{"compound": "olivine-type CaMnSiO₄", "system": "for T = 300 K", "method": "r2SCAN+U", "frequency below which heat is carried (50%) [cm-1]": 62, "frequency below which heat is carried (90%) [cm-1]": 199}
{"compound": "ordered Mg₀.₇₅Zn₀.₂₅Se", "space_group": "P4̄3m", "method": "r2SCAN+rVV10 and r2SCAN", "elastic constant (C11) [GPa]": 69.3, "elastic constant (C12) [GPa]": 47.2, "elastic constant (C44) [GPa]": 27.8}
{"compound": "FeAs₂", "space_group": "Pnnm", "system": "mobile holes (h⁺)", "method": "r2SCAN+SOC", "remark": "The undoped crystal's own electrons and holes change the coefficient by 10 μV/K or more up to 10¹⁹ per cm³ at 600 K and up to 10²⁰ at 900 K, and the second set's often at heavier doping and lower temperature too. Those values, of which some even have their sign reversed, hang on the gap, and on giving electrons and holes the same relaxation time. r2SCAN usually makes a gap too narrow. HSE06 gives these bands a gap of 1.29 eV", "Seebeck coefficient at 900 K (doping 1e+18 per cm³) [μV/K]": -102, "Seebeck coefficient at 900 K (doping 1e+19 per cm³) [μV/K]": -71, "Seebeck coefficient at 900 K (doping 1e+20 per cm³) [μV/K]": 205, "Seebeck coefficient at 900 K (doping 1e+21 per cm³) [μV/K]": 278}
{"compound": "AgSeF₅", "space_group": "Cc", "system": "electron transport", "method": "HSE06+SOC", "Seebeck coefficient at 900 K (doping 1e+18 per cm³) [μV/K]": -734, "Seebeck coefficient at 900 K (doping 1e+19 per cm³) [μV/K]": -536, "Seebeck coefficient at 900 K (doping 1e+20 per cm³) [μV/K]": -339, "Seebeck coefficient at 900 K (doping 1e+21 per cm³) [μV/K]": -152}
{"compound": "ordered TiGe₀.₅Si₁.₅", "space_group": "C222₁", "method": "r2SCAN meta-GGA", "resistivity at 300 K (a) [μΩ cm]": 12, "resistivity at 300 K (b) [μΩ cm]": 13, "resistivity at 300 K (c) [μΩ cm]": 13}
{"compound": "Ca₂BiMnO₆", "space_group": "Cmc2₁", "system": "for T = 300 K", "method": "r2SCAN+U", "median speed (heat carriers along the best direction) [km/s]": 2.1, "median lifetime (heat carriers along the best direction) [ps]": 6.9}
{"compound": "ZnFeGaO4", "space_group": "Imma", "system": "at 300 K", "method": "r2SCAN+U", "median free path (heat carriers) [nm]": 170, "median speed (heat carriers) [km/s]": 3.6, "median lifetime (heat carriers) [ps]": 33}
{"compound": "In₂GeTe₄", "space_group": "I4̄", "system": "mobile holes (h⁺)", "method": "HSE06+SOC", "highest power factor over relaxation time (300 K) [×10¹⁰ W/(m K² s)]": 18, "highest power factor over relaxation time (600 K) [×10¹⁰ W/(m K² s)]": 37, "highest power factor over relaxation time (900 K) [×10¹⁰ W/(m K² s)]": 47}
{"compound": "CaTi₄(AsO₄)₆", "space_group": "R3̄", "method": "r2SCAN meta-GGA", "vibrational free energy (50 K) [meV/atom]": 77, "vibrational free energy (100 K) [meV/atom]": 75, "vibrational free energy (200 K) [meV/atom]": 66, "vibrational free energy (298 K) [meV/atom]": 51, "vibrational free energy (600 K) [meV/atom]": -31, "vibrational free energy (1000 K) [meV/atom]": -193}
{"compound": "AgCuGa₂O₄", "space_group": "P6̄m2", "method": "r2SCAN meta-GGA", "remark": "signs depend on the cell's orientation", "piezoelectric strain coefficient (d22) [pC/N]": 0.1}
{"compound": "CoPS", "space_group": "Pbca", "method": "r2SCAN meta-GGA", "remark": "without LO-TO splitting", "top optical phonon [cm⁻¹]": 481}
{"compound": "MoSeS", "space_group": "P3̄m1", "system": "for T = 600 K", "method": "r2SCAN+rVV10", "cubic forces at classical thermal displacements percent of harmonic": 16, "four phonon percent of heat carrying phonons scattering": 4, "tunnelling percent of conductivity": 0.00}